According to PET-MAD-S 1.6 (machine-learned potential), ScPtAl (P-62m) has a lowest ω_opt(Γ) (< 0 if imaginary) of 95.64 cm⁻¹.